Task: estimate the r2SCAN on r2SCAN+rVV10 geometries result for a surface Mo atom (bonded to 10 Mo, and to O and Si of the adsorbate; 0.1 Å above the adsorbate-free surface's top heavy atom) beside intact adsorbed Si(OEt)4 on pristine molybdenum (110) substrate (θ = 0.89 nm⁻²) (remark: partly dissociated, with a bond stretched by over 18%).
Answer: ground-state Bader charge of Mo 0.13 e and net Bader charge of the core-ionized molybdenum atom, core-hole charge included -0.32 e

Task: estimate the r²SCAN result for a Mo atom (bonded to 2 O at 2.04 to 2.22 Å and 8 Mo at 2.58 to 3.25 Å; in the electrode's outer plane) in a stack of monoclinic HfO2(010) between Mo(110) electrodes with 5.6 more O per nm² (remark: one small model of the interface).
Answer: ground-state Bader charge of Mo 0.52 e